Calculated properties

| Formula | System | Functional | Remark | seg. energy w.r.t. mid-slab (favorable if negative) [eV per Gd] |
|---|---|---|---|---|
| free-standing (1̄11) slab of monoclinic (P21/c) Hf₀.₅Zr₀.₅O₂ with 6 cation layers | Hf and Zr in alternate planes, with 2 H2O taken up on each face, doped with 2 Gd for Hf and 1 O vacancy per 44 Å² cell, dopants in the second cation layer at the face with the higher vacuum level before doping | r2SCAN on r2SCAN+rVV10 geometries | the same calculation in r2SCAN+rVV10 missed its lab check | -0.253 |